Simulation summary

r2SCAN meta-GGA gives Rh₂BeO₄ [Fd-3m, #227] an incompressibility of 220 GPa. r2SCAN+U, Reuss's bound at 300 K predicts that FeSbO4 [Cmmm] has a Reuss bound on the bulk modulus at room temperature calculated with r²SCAN+U of 187.1 GPa. the Bethe-Salpeter equation (on r2SCAN's bands) gives ZnSe2O5 [C2/c] a Bethe-Salpeter binding energy Eb of the first singlet exciton of 1.059 eV, an energy separation from S1 to the first bright excitonic state of 0.000 meV, an offset above S1 of the lowest singlet exciton that is not optically dark of 0.000 meV, a total oscillator strength f_tot of the first bright exciton of 2.47 per nm³, an oscillator strength of the first bright exciton along its strongest polarization direction of 7.4 per nm³ and an E(S1) − E(T1) of 494.2 meV. isotropic Eliashberg theory in PBEsol gives Zr₇N₆H₂ [R-3m, #166] a Tc (isotropic Migdal–Eliashberg) of 3.3 K. r2SCAN meta-GGA predicts that BaSr2Ge3O9 [P-1] has an atomic volume of 15.5 Å3/atom. HSE06 hybrid DFT gives ZnCa₂SiTe [R3m, #160] (spin-paired calculation) a calculated lowest direct bandgap of 1.30 eV and a density of 3.89 g/cc. r2SCAN meta-GGA predicts that NaCl-type thorium nitride has a ΔR between polarizations at 633 nm of 0 points. r2SCANh gives cadmium metatantalate [Pmn2₁, #31] (remark: without LO-TO splitting) an ω_max(Γ) of 950 cm⁻¹. DD-RSH-CAM predicts that anatase TiO2 [I41/amd] has a calculated electronic band gap of 4.57 eV. As measured, TiO2 (I41/amd) has a band gap of 3.25 eV (anatase). DD-r2SCANH with spin-orbit coupling gives orthorhombic barium metasilicate a calculated electronic band gap of 8.31 eV. HSE06 hybrid DFT gives AlInZn₄MgO₈ [R3m, #160] a calculated lowest direct bandgap of 2.84 eV. r2SCAN meta-GGA predicts that Ga₂ZnIr₂OsGe₂ [Pnn2, #34] has a density of 12.72 g/cc and a cohesion energy of 4.94 eV atom⁻¹.